Calculated properties

N_O near the a-Al2O3/a-InGaZnO4 interface, a-InGaZnO4 side of interface 2, d = 0.6 Å
functional: TASK
remark: one site in one model; the glass itself may hold the carrier; the same calculation in HSE06 missed its lab check
trap energy ET − EV for the +1/0 transition, with respect to the a-InGaZnO4 valence band: 0.95 eV
trap energy ET − EV for the 0/-1 transition, with respect to the a-InGaZnO4 valence band: 1.63 eV

β-Si3N4(0001) with NH2 and NH coverages of 6.0 and 6.0 nm⁻², band of the wag of NH2 bonded to Hf and Si (one mode per cell) at the reacting site before the step N-Hf(NH2)(NMe2)2* + NH3 → N-Hf(NH2)2(NMe2)* + HNMe2 (earlier: Hf(NMe2)4 binds at N-H and loses NMe2 as HNMe2, then NH3 replaces the grafted group's NMe2 with NH2, releasing HNMe2), 1.5 nm² supercell
functional: r2SCAN+rVV10
remark: such values missed their lab check in r2SCAN+rVV10
wave number (harmonic): 812 cm⁻¹